Computed values

Crystal  Case  Theory  Remark  Newly formed O-Ta bond length in the product [angstrom]
amorphous Ta$_2$O$_5$ film surface with an areal OH density of 4.7/nm²  reaction C5H7O2* + H2O → Hacac + OH* at a full inhibitor layer of acetylacetone (enol) (bound by Hacac + OH* → C5H7O2* + H2O; 3.1 per nm²), 1.27 nm² supercell  r2SCAN+rVV10  one patch of a glass that a learned potential made; the slab has a lower form  1.94